Q: What does DFT (r2SCAN) give for CrRh6Ir2 [C2/m]?
A: The cell volume per atom is 13.7 Å^3/atom.

Task: estimate the r2SCAN+U result for U2(PO4)3 [Cc].
Answer: cell volume per atom 17.4 Å^3/atom

Q: What does DFT (r2SCAN) give for Ca4Rh7Sb6 [Im-3m]?
A: The cell volume per atom is 19.7 Å^3/atom.

Q: What does r2SCAN+U give for Na₂Ni(SeO₃)₂ [#147]?
A: The cell volume per atom is 13.4 Å^3/atom.

Task: estimate the r2SCAN+U+rVV10 result for LiBiMnBr₆ [#163].
Answer: cell volume per atom 28.5 Å^3/atom

Q: What does DFT (r2SCAN) give for BaAgAl [P21/c]?
A: The cell volume per atom is 29.2 Å^3/atom.

Q: What does DFT (r2SCAN) give for Sr6PdAu2N [P21/c]?
A: The cell volume per atom is 30.7 Å^3/atom.

Q: What does DFT (r2SCAN) give for Sc6Fe2Au [Immm]?
A: The cell volume per atom is 20.0 Å^3/atom.

Task: estimate the r2SCAN+rVV10 result for SnSiTe₃ [#162].
Answer: cell volume per atom 31.5 Å^3/atom

Q: What does DFT (r2SCAN) give for TiPd₂Pt [#63]?
A: The cell volume per atom is 14.9 Å^3/atom.

Q: What does r2SCAN+rVV10 give for CaInP [#129]?
A: The cell volume per atom is 25.4 Å^3/atom.

Q: What does DFT (r2SCAN) give for Ca₃Ag₄ [#148]?
A: The cell volume per atom is 24.3 Å^3/atom.

Q: What does DFT (r2SCAN) give for Rb₂LiNp₃O₁₂ [#166]?
A: The cell volume per atom is 17.1 Å^3/atom.

Task: estimate the DFT (r2SCAN) result for LiVSeS [#164].
Answer: cell volume per atom 16.4 Å^3/atom

Q: What does DFT (r2SCAN) give for CoIrPt₂ [#160]?
A: The cell volume per atom is 14.1 Å^3/atom.

Task: estimate the DFT (r2SCAN) result for Zr₃SiC [#63].
Answer: cell volume per atom 17.3 Å^3/atom